Computed values

Task: estimate the GGA-PBEsol result for a neutral interstitial B atom in intermetallic CaLa₃Pd₁₂ (P4/mmm, No. 123) (32-atom supercell, referenced to the pure elements).
Answer: formation energy -1.36 eV

Task: estimate the GGA-PBEsol result for ordered GaP₀.₅Sb₀.₅ (P3m1, No. 156).
Answer: formation energy -0.18 eV/atom

Task: estimate the GGA-PBEsol result for a (100) slab of WFr₂OCl₅ (I4mm, No. 107) (14.3 Å thick film) (remark: doubtful: the cell isn't fully relaxed).
Answer: density of states within about 0.2 eV of the Fermi level 0.511 states/eV per atom

Task: estimate the OFR2 result for intermetallic Y₂PtPd₅ (Pbam, No. 55).
Answer: density of states within about 0.4 eV of the Fermi level 0.608 states/eV per atom

Task: estimate the GGA-PBEsol result for GaBa₂AsP (Pmmn, No. 59).
Answer: density of states within about 0.2 eV of the Fermi level 0.386 states/eV per atom

Q: What does r²SCAN give for Hg incorporated on the Cd sublattice in ZnCdGeO₄ (Cmcm, No. 63) (1 in every 4 substituted)?
A: The theoretical widest gap near the Fermi level is 1.428 eV and the theoretical gap between filled and empty levels is 1.428 eV.

Task: estimate the r2SCAN+rVV10 result for CaSn₂Se₃ (calcium tin selenide) (C2/m, No. 12).
Answer: volume 26.8 Å³/atom

Q: What does MACE-MPA-0 (machine-learned potential) give for a (100) slab of Co₂WSi₂ (cobalt tungsten silicide) (I4/mmm, No. 139) (3.5 Å thick film)?
A: The surface energy is 2.17 J/m2.

Task: estimate the GGA-PBEsol result for a (010) slab of SnPbSSe (P2₁/m, No. 11) (6.3 Å thick film).
Answer: surface energy 0.47 J/m2

Q: What does WC give for a (101̄0) slab of CdCN₂ (R3̄m, No. 166) (6.1 Å thick film)?
A: The electron affinity is 4.74 eV.

Task: estimate the HSE result for Sr incorporated on the K sublattice in orthorhombic perovskite NbKO₃ (1 in every 6 substituted).
Answer: substitution energy -2.01 eV

Q: What does r²SCAN give for a neutral interstitial Cu atom in CsB₃H₃ (Fm3̄m, No. 225) (supercell of 28 atoms)?
A: The largest shift of a host atom is 0.529 Å.

Task: estimate the PET-OMat-S (machine-learned potential) result for intermetallic Ti₂Ni (Fd3̄m, No. 227).
Answer: formation energy -0.28 eV/atom
When it is measured, the formation enthalpy is -20 kcal/mol (298 K).

Task: estimate the HSE result for the (10-10) surface of Mg6In2Ga (P-62m) (20.8 Å film).
Answer: theoretical band gap 0.00 eV

Task: estimate the MS0 result for intermetallic ErCuPb (P6₃mc, No. 186).
Answer: density of states within about 0.2 eV of the Fermi level 2.236 states/eV per atom, spin polarisation near the Fermi level -93.96 % and largest spin moment on one atom 2.809 μB

Q: What does DFT-LDA give for TiHfTaSe₆ (titanium hafnium tantalum selenide) (P3m1, No. 156)?
A: The density of states within about 0.4 eV of the Fermi level is 0.379 states/eV per atom.

Task: estimate the HSEsol result for Cu incorporated on the Co sublattice in intermetallic CoPt₇ (Fm3̄m, No. 225) (1 in every 4 substituted) (remark: doubtful).
Answer: net spin moment of the cell 18.89 μB

Q: What does PET-OMat-S (machine-learned potential) give for Al₂HgInNb₈C₄ (Imm2, No. 44)?
A: The volume is 15.5 Å³/atom.

Task: estimate the HSE06@PBE result for an atomically thin sheet of ordered Sb₂Se₂.₅S₀.₅.
Answer: theoretical band gap 1.33 eV

Task: estimate the GGA-PBEsol result for Bi substituting for V in SrVO3 (P21/m) (1 in 6).
Answer: substitution energy 3.97 eV

Task: estimate the SCAN result for Hf incorporated on the Zr sublattice in cubic Al₃Zr (1 in every 8 substituted).
Answer: density of states within about 0.4 eV of the Fermi level 0.407 states/eV per atom

Task: estimate the DFT-LDA result for Ge substituting for In in Ti5In2N3 (R-3m) (1 in 8) (remark: doubtful: it includes the strain energy of another functional's geometry).
Answer: substitution energy -0.16 eV

Task: estimate the TM result for a film, in (112̄0) orientation, of Sr₂BiI (strontium bismuth iodide) (~10 Å thick, indexed on the ordered crystal's axes, outermost Bi replaced by Sb).
Answer: ionization potential 3.67 eV

Q: What does GGA-PBEsol give for TiTa2Ru4Al (R-3m)?
A: The volume is 14.6 Å³/atom.